compound, symmetry, system, method, remark, ²⁹Si A-tensor principal component of least magnitude [MHz], intermediate-magnitude principal value of the ²⁹Si hyperfine tensor [MHz], ²⁹Si A-tensor eigenvalue of greatest magnitude [MHz]
4H-SiC, P63mc, "complex formed by a Si-on-C antisite and B substituting for C, 4H polytype, charge 0, spin 1/2, on the quasi-cubic site of C and the quasi-cubic site of C, about C1 symmetry, nucleus: Si with 3 C at 1.88 to 1.89 Å and 1 B at 1.98 Å, 1.98 Å from the atom with the most spin", HSE06, the isotropic part lacks core polarization, -61.5, -63.8, -110
beta-Si3N4, P63/m, "Hg substituting for Si, charge +1, spin 3/2, about C1 symmetry, nucleus: Si with 4 N at 1.71 to 1.74 Å, 1.74 Å from the atom with the most spin, the higher in isotropic coupling's size of 2 such", HSE06, the ground state is unsure; the isotropic part lacks core polarization, 9.52, 9.80, 10.0
alpha-quartz SiO2, P3221, "Re substituting for Si, charge +2, spin 1/2, about C2 symmetry, nucleus: Si with 4 O at 1.58 to 1.73 Å, 3.28 Å from the atom with the most spin, mean of 2 alike", HSE06, the isotropic part lacks core polarization, -3.64, -3.72, -6.72
HfSiO4, I41/amd, "Y on Hf's site next to interstitial H, charge +1, spin 1/2, about C1 symmetry, nucleus: Si with 4 O at 1.60 to 1.68 Å, 1.68 Å from the atom with the most spin", HSE06, the isotropic part lacks core polarization, 20.3, 22.0, 23.1